DFT results

[RPBE] F at the asymmetric 60° grain boundary (-9 3 4)/(-5 -1 20) in C11b MoSi2, minimum-energy arrangement found, solute density 3.32 atoms nm⁻² (remark: not checked against measurements; the solute changed the boundary's structure; counted from an added atom in the bulk, though it's lower there on a host's site; may not be converged with the cell's size; a lower structure may exist): segregation energy from an interstitial site in bulk MoSi2 (negative if bound) (mean per solute atom) = -4.35 eV
[RPBE] interstitial F at the coincidence interface of tetragonal MoSi2(110) with bcc Ta(110), area per solute 1.06 nm², surface cell ratio 3:7, relative rotation 24.7°, residual Ta strain 1.4% / -3.1% (remark: not checked against measurements; an idealized interface, with no sites tried inside the Ta): segregation energy from an interstitial site in bulk MoSi2 (negative if bound) (most stable site) = -3.68 eV